DFT results

crystal  symmetry  case  theory  result
monoclinic Ba2 Cu2 O10 Pt1 Sr1 Y2  C2/m  -  spin-polarised G0W0 from HSE06 (with r2SCAN+U's spin-orbit coupling added)  splitting of the conduction edge between the spins by G0W0 from HSE06 with spin-orbit coupling 0.00 eV; band gap by G0W0 from HSE06 with spin-orbit coupling 4.28 eV; margin from the conduction edge up to the lowest empty d level by G0W0 from HSE06 with spin-orbit coupling 0.00 eV
cubic Cr4 Cu1 Fe1 S8  F$\bar{4}$3m  -  spin-polarised G0W0 from HSE06 (with r2SCAN+U's spin-orbit coupling added)  splitting of the conduction edge between the spins by G0W0 from HSE06 with spin-orbit coupling 0.83 eV; band gap by G0W0 from HSE06 with spin-orbit coupling 1.03 eV; margin from the conduction edge up to the lowest empty d level by G0W0 from HSE06 with spin-orbit coupling 0.00 eV
triclinic Li4 Nb1 O5  P$\bar{1}$  start: HSE06  spin-polarised G0W0 from HSE06 (with r2SCAN+U's spin-orbit coupling added)  splitting of the conduction edge between the spins by G0W0 from HSE06 with spin-orbit coupling 0.00 eV; margin from the conduction edge up to the lowest empty d level by G0W0 from HSE06 with spin-orbit coupling 3.63 eV
monoclinic S8 V5  C2/m  -  spin-polarised G0W0 from HSE06 (with r2SCAN+U's spin-orbit coupling added)  splitting of the conduction edge between the spins by G0W0 from HSE06 with spin-orbit coupling 0.00 eV; band gap by G0W0 from HSE06 with spin-orbit coupling 0.95 eV; margin from the conduction edge up to the lowest empty d level by G0W0 from HSE06 with spin-orbit coupling 0.00 eV
monoclinic Mo1 O5 Ta1  C2/c  -  spin-polarised G0W0 from HSE06 (with r2SCAN+U's spin-orbit coupling added)  splitting of the conduction edge between the spins by G0W0 from HSE06 with spin-orbit coupling 0.30 eV; band gap by G0W0 from HSE06 with spin-orbit coupling 1.74 eV; margin from the conduction edge up to the lowest empty d level by G0W0 from HSE06 with spin-orbit coupling 0.00 eV
orthorhombic Cd3 Cu2 O5  Immm  -  spin-polarised G0W0 from HSE06 (with r2SCAN+U's spin-orbit coupling added)  splitting of the conduction edge between the spins by G0W0 from HSE06 with spin-orbit coupling 0.00 eV; band gap by G0W0 from HSE06 with spin-orbit coupling 1.84 eV; margin from the conduction edge up to the lowest empty d level by G0W0 from HSE06 with spin-orbit coupling 1.79 eV
rhombohedral O13 Ti8  R$\bar{3}$  -  spin-polarised G0W0 from HSE06 (with PBEsol+U's spin-orbit coupling added)  splitting of the conduction edge between the spins by G0W0 from HSE06 with spin-orbit coupling 0.00 eV; band gap by G0W0 from HSE06 with spin-orbit coupling 2.02 eV; margin from the conduction edge up to the lowest empty d level by G0W0 from HSE06 with spin-orbit coupling 0.00 eV
Li7Nb2O9  P-1  start: HSE06  spin-polarised G0W0 from HSE06 (with r2SCAN+U's spin-orbit coupling added)  splitting of the conduction edge between the spins by G0W0 from HSE06 with spin-orbit coupling 2.55 eV; margin from the conduction edge up to the lowest empty d level by G0W0 from HSE06 with spin-orbit coupling 2.54 eV
rhombohedral Mo2 O3  R$\bar{3}$c  -  spin-polarised G0W0 from HSE06 (with PBEsol+U's spin-orbit coupling added)  splitting of the conduction edge between the spins by G0W0 from HSE06 with spin-orbit coupling 0.00 eV; band gap by G0W0 from HSE06 with spin-orbit coupling 2.73 eV; margin from the conduction edge up to the lowest empty d level by G0W0 from HSE06 with spin-orbit coupling 0.00 eV
monoclinic Na4 Nb1 O5  C2/c  start: HSE06  spin-polarised G0W0 from HSE06 (with r2SCAN+U's spin-orbit coupling added)  splitting of the conduction edge between the spins by G0W0 from HSE06 with spin-orbit coupling 3.69 eV; margin from the conduction edge up to the lowest empty d level by G0W0 from HSE06 with spin-orbit coupling 3.67 eV
hexagonal Hg1 Ni3 O4  P6$_{3}$/mmc  -  spin-polarised G0W0 from HSE06 (with r2SCAN+U's spin-orbit coupling added)  splitting of the conduction edge between the spins by G0W0 from HSE06 with spin-orbit coupling 0.00 eV; band gap by G0W0 from HSE06 with spin-orbit coupling 1.81 eV; margin from the conduction edge up to the lowest empty d level by G0W0 from HSE06 with spin-orbit coupling 3.69 eV
Ca2CuO3  Immm  -  spin-polarised G0W0 from HSE06 (with r2SCAN+U's spin-orbit coupling added)  splitting of the conduction edge between the spins by G0W0 from HSE06 with spin-orbit coupling 0.00 eV; band gap by G0W0 from HSE06 with spin-orbit coupling 3.97 eV; margin from the conduction edge up to the lowest empty d level by G0W0 from HSE06 with spin-orbit coupling 0.30 eV